DFT results

Formula & Space group & Case & Functional & Remark & Result \\
\hline
Pca2_1 HfO$_2$:(Y,Ce) with 12.5% Y and 6.25% Ce on the cation sublattice and 3.12% charge-compensating V_O on the O sublattice & - & zero stress, one Hf$_{26}$Y$_4$Ce$_2$O$_{62}$ SQS supercell, coherent switching path through the t-phase & r2SCAN+rVV10 & not checked against measurements; the polar phase is strongly distorted; the tetragonal structure is distorted; the reversed state isn't stable & barrier to reach the tetragonal phase 12.9 meV per formula unit \\
monoclinic InGaZnO$_4$ & P2/m & Sn–H defect pair (Sn$_{\mathrm{Ga}}$–H$_{\mathrm{i}}$), cation-ordered structure, total magnetic moment 1 μB for q = +1 and 0 μB for q = 0, metastable configuration at q = 0 & HSE06 hybrid DFT & one charge is never the lowest (negative U); the pair isn't bound at some charges; such values missed their lab check & relaxation energy (charge +1, from the geometry of charge 0) 1.50 eV \\
SiC & P63mc & 4H polytype, in uniaxial strain normal to (10-10), lateral lattice held & r2SCAN meta-GGA & - & stiffness of the softest long-wavelength acoustic wave (at 15% tensile strain) 96.9 GPa \\
W native oxide, modeled as a-WO$_3$ with 4.1 OH/nm² & - & reaction O-H* + Ru(tmm)(CO)3 → O-Ru(CO)3(tmm·H)* (Ru(tmm)(CO)3 = tricarbonyl(trimethylenemethane)ruthenium) at a full inhibitor layer of (dimethylamino)trimethylsilane (bound by SiMe3(NMe2) + H* → SiC3H9* + C2H7N; 2.7 per nm²), surface cell area 1.46 nm² & r2SCAN+rVV10 & not checked against measurements; a higher saddle may lie on the way; one patch of a glass that a learned potential made & transition-state energy (relative to the separated reactants) 2.42 eV; activation barrier (from the adsorbed state) 2.89 eV; shift of the transition-state energy by the inhibitor (inhibited less uninhibited surface, each at its best site) 2.20 eV \\
the aqueous equilibrium [Sn(OH)4(H2O)2] + C5H8O2 ⇌ [Sn(C5H7O2)(OH)3(H2O)] + 2 H2O & - & ligand, in any protonation state: acetylacetonate & r2SCAN-D4/SMD//B3LYP-D4 with 12 explicit outer waters & not checked against measurements, and ωB97M-V/SMD's mean absolute error on binding constants is 1.8 log units & log10 of the equilibrium constant at 25 °C 6.1 \\
hydrogen-passivated Si(100)-2×1 surface with one hydrogen atom on each dimer atom & - & etch step (*O)(*Si)(*SiH)SiH + H(g) → (*O)(*SiH)SiH2 + *Si• (H• breaking the Si-Si back bond; O inserted in one of its back bonds), cell area 1.18 nm² & r2SCAN+rVV10 & - & change in the cell's outward dipole (after the step, with any gaseous product gone, from the surface before the step) 0.04 e Å \\
CH$_2$CHCHCH$_2$_ads on iridium (211) & - & - & detailed balance with unit sticking on rev-vdW-DF2 & this method missed its lab check on binding energies & log10 of the desorption rate constant in s⁻¹ (200 °C) -17.3; log10 of the desorption rate constant in s⁻¹ (300 °C) -11.2; log10 of the desorption rate constant in s⁻¹ (400 °C) -6.9 \\
amorphous Si$_3$N$_4$ with 4.3×10¹⁴ cm⁻² NH$_2$ and 4.3×10¹⁴ cm⁻² NH & - & benzotriazole adsorbed, surface cell area 1.16 nm² & ωB97M-V//r2SCAN+rVV10 & not checked against measurements; one patch of a glass that a learned potential made; the slab has a lower form & molecular adsorption energy (negative if bound) -1.14 eV \\
amorphous phase of In-Ga-Zn-O with 1:1:2 cation stoichiometry & - & O atom (bonded to 1 In and 3 Zn; 3.49 Å from the defect) at an O vacancy holding one H (charge -1; as H on metal; the missing O was bonded to 1 Ga and 2 Zn; nearest metals Zn at 1.6 Å, Zn at 1.9 Å, Ga at 2.0 Å, Zn at 2.9 Å and Ga at 3.3 Å) & r2SCAN meta-GGA & not checked against measurements; a learned potential made the glass; it may ionize in a larger cell; metals trap two of the electrons, and in HSE06 such forms are almost never as stable as charge +1; without the cell's charged background, about 0.2 eV higher per unit of positive charge; with the core hole its sign may differ & initial-state O 1s binding-energy shift (relative to its element's mean in the defect-free film) -0.47 eV; initial-state O 1s binding-energy shift (relative to the same atom without the defect) -0.26 eV \\
gas-phase reaction Mn(SiH3)(CO)5 → Mn(CO)5 + SiH3 & - & - & r2SCAN-D4//PBE0-D3(BJ) & not checked against measurements & bond dissociation enthalpy at 298 K 241.8 kJ/mol \\
bcc W(110)/W(110) interface with 3.5 × 10¹⁴ Si atoms/cm² between the two sides & - & written bottom/top, parallel close-packed rows & r2SCAN meta-GGA & an idealized interface & net Bader charge per area of the Si -1.4 e/nm² \\
hexagonal GeO$_2$ & - & interstitial Mg atom (Mg$_{\mathrm{i}}$) & HSE06 hybrid DFT & a lower state may be missing; the host's gap may be too narrow; this method missed its lab check & transition level above valence band (+2/0) 4.12 eV; transition level below conduction band (+2/0) 1.73 eV \\
cyclo[C(CHCH$_3$)CHCHCHCH](ads) on RuAl(100), Al-terminated & - & - & optB88-vdW//rev-vdW-DF2 & the same calculation in rev-vdW-DF2 missed its lab check & adsorption energy (negative if bound) -2.68 eV; formation energy (against CH4(g) and H2(g)) 5.53 eV \\
Ge(110), with one H on each top Ge atom & - & etch step (*Ge)(*GeH)GeF2 + HF(g) → (*Ge)GeF3 + *GeH2 (HF breaking the Ge-Ge chain bond; once the site has reacted with 1 HF), 1.36 nm² cell & r2SCAN+rVV10 & not checked against measurements & adsorption energy before reaction (negative if bound) -0.38 eV; reaction energy (from the separated reactants to the product) 0.01 eV \\
surface dissociation step AlBrCl$_3$* + * → AlBrCl$_2$* + Cl* on Al/Sc-terminated Al$_3$Sc(111) & - & - & harmonic transition-state theory on RPBE//rev-vdW-DF2 & - & log10 of the forward rate constant in s⁻¹ (200 °C) 8.1; log10 of the forward rate constant in s⁻¹ (300 °C) 8.9; log10 of the forward rate constant in s⁻¹ (400 °C) 9.4; log10 of the backward rate constant in s⁻¹ (300 °C, per site at unit coverages) 3.7 \\
gas-phase dissociative electron attachment e⁻ + TiCl3(OSiMe3) → TiCl3 + OSiMe3⁻ & - & - & B2GP-PLYP-D3(BJ)//ωB97X-D3(BJ) & not checked against measurements & thermochemical threshold energy at 0 K 2.15 eV \\
H-passivated 4H-SiC(0001) & - & neutral S atom on C's site, 0.98 nm² supercell & r2SCAN+rVV10 & - & mean length of the S atom's bonds to the host (in the second atomic layer) 2.30 Å; mean length of the S atom's bonds to the host (in the fourth atomic layer) 2.25 Å; mean length of the S atom's bonds to the host (in the sixth atomic layer) 2.24 Å \\
amorphous SiO2 with 4.1 OH per nm² & - & band of the antisymmetric Si-O stretch of O bonded to two Si (mixed with the bend of OH bonded to Si; one mode per cell) at the reacting site before the step O-H* + O-SiMe2(NMe2)* → (O)2SiMe2* + HNMe2 (earlier: SiMe2(NMe2)2 binds at O-H and loses NMe2 as HNMe2), 1.5 nm² cell & GGA-PBEsol & one small patch, and a learned potential made the glass & mean length of the stretching bonds 1.649 Å \\
gaseous HfF3(NH2) & - & name: amidotrifluorohafnium & ωB97M-V//ωB97X-D3(BJ) & - & change in the cation's energy on relaxing from the neutral's geometry -0.64 eV \\
the reaction Rh(cod)(Cp)* → Rh(Cp)* + cod* on Rh(111) precovered with 5.1 O per nm² & - & 1.57 nm² cell, cod: 1,5-cyclooctadiene & optB88-vdW//rev-vdW-DF2 & the same calculation in rev-vdW-DF2 missed its lab check on clean surfaces' barriers; DFT didn't follow the whole path & activation barrier from the adsorbed reactant 1.42 eV \\
Si2N2O & Cmc21 & vacancy of O, charge +2, atom: O with 2 Si at 1.62 Å, 3.3 Å from the defect & HSE06 ΔSCF on r2SCAN geometries & such values missed their lab check & core-level O 1s binding-energy shift (relative to the perfect crystal) 1.32 eV \\
amorphous phase of In-Ga-Zn-O with 1:4:1 cation stoichiometry & - & In atom (bonded to 6 O; 3.88 Å from the defect) at interstitial H (charge -1; as H on metal; nearest metals Ga at 1.6 Å, Ga at 2.2 Å, Ga at 3.2 Å, Ga at 3.3 Å and In at 3.4 Å) & r2SCAN meta-GGA & such values missed their lab check, which had only other elements; a learned potential made the glass; usually not the lowest form at this charge; includes a lasting rearrangement of the glass & quadrupole coupling C_Q of ¹¹⁵In -272 MHz; field-gradient asymmetry η 0.49 \\
gas-phase reaction Zr(SiMe3)Cl3 → ZrCl3 + SiMe3 & - & - & r2SCAN-D4//PBE0-D3(BJ) & not checked against measurements & bond dissociation enthalpy at 298 K 217.4 kJ/mol \\
cubic Mo & Im-3m & Au–vacancy pair (Au$_{\mathrm{Mo}}$–V$_{\mathrm{Mo}}$), at the global minimum of its migration energy profile & RPBE & the same calculation in PBEsol missed its lab check & relaxation volume -4.5 Å³ \\
amorphous Al60Ti40 & - & without spin, neighbours within 0.45 Å of the summed covalent radii & r2SCAN meta-GGA & a learned potential made the glass & mean Al-Al distance 2.70 Å; mean Al-Ti distance 2.84 Å; mean Ti-Ti distance 3.11 Å \\
Ni–As pair (neutral atoms, isolated) & - & lowest state found, referenced to the free atoms & scalar-relativistic Hartree-Fock & not checked against measurements & interaction energy (0.25 Å apart) 9522.9 eV; interaction energy (0.3 Å apart) 6247.6 eV; interaction energy (0.35 Å apart) 4194.7 eV; interaction energy (0.4 Å apart) 2834.7 eV; interaction energy (0.45 Å apart) 1986.9 eV; interaction energy (0.5 Å apart) 1443.5 eV \\
gas-phase negative ion formation via e⁻ + WCl$_2$Br → WCl$_2$ + Br⁻ & - & - & PBE0-D3(BJ)//ωB97X-D3(BJ) & not checked against measurements; a ground state's spin is unsure & thermochemical threshold energy at 0 K 0.56 eV \\
amorphous In-Ga oxide (In:Ga = 1:5) & - & O atom (of a hydroxyl; neighbours Ga at 1.83 Å (which has 4 O), Ga at 2.07 Å (5 O); H at 0.983 Å; 0.98 Å from the defect) at interstitial H (charge +1; as a hydroxyl; nearest metals Ga at 2.3 Å, Ga at 2.6 Å, Ga at 2.6 Å, Ga at 2.7 Å and Ga at 2.9 Å) & HSE06 on r2SCAN geometries & such values missed their lab check; a learned potential made the glass & quadrupole coupling C_Q of ¹⁷O 7.37 MHz; field-gradient asymmetry η 0.59 \\
aqueous cleavage of the Si-O bond of Si(OSiH3)2(SiH3)-OSiH3 (a cluster model of silicon's native oxide) by HF & - & extra explicit waters: 3, etchant: 1 M, mechanism: associative & ωB97M-V/SMD//B3LYP-D4 & this method missed its lab check & Gibbs energy of the reactant complex relative to the separated reactants (25 °C) 38.3 kJ/mol; Gibbs energy of the first transition state relative to the separated reactants (Si-F forms and 2 H transfers, 25 °C) 57.9 kJ/mol; Gibbs energy of the intermediate relative to the separated reactants (adduct, 25 °C) 53.8 kJ/mol; Gibbs energy of the second transition state relative to the separated reactants (Si-O breaks and H transfer, 25 °C) 56.3 kJ/mol; Gibbs energy of the product complex relative to the separated reactants (25 °C) 28.8 kJ/mol \\
CsCl-type IrAl & - & - & LAK & not checked against measurements & ballistic conductance per area (across the (001) plane) 0.292 ×10¹⁵ S/m²; ballistic conductance per area (across the (110) plane) 0.282 ×10¹⁵ S/m²; ballistic conductance per area (across the (111) plane) 0.282 ×10¹⁵ S/m²; ballistic conductance per area (mean over all planes) 0.283 ×10¹⁵ S/m² \\
reaction 3 Mo(PF3)6(g) + SiH4(g) → Mo3Si(s) + 18 PF3(g) + 2 H2(g) & - & - & rev-vdW-DF2 & this method missed its lab check, putting depositions too far uphill & electronic reaction energy 7.72 eV; reaction free energy with each gas at 1 bar (200 °C) -5.97 eV; reaction free energy with each gas at 1 bar (300 °C) -8.54 eV; reaction free energy with each gas at 1 bar (400 °C) -11.06 eV \\
amorphous Ru$_{37}$Ta$_{37}$N$_{26}$ with one added W atom & - & inserted into the largest voids, then relaxed, average over sites & PBEsol on r2SCAN geometries & not checked against measurements; a learned potential made the glass & solution energy (against bulk W) 0.93 eV \\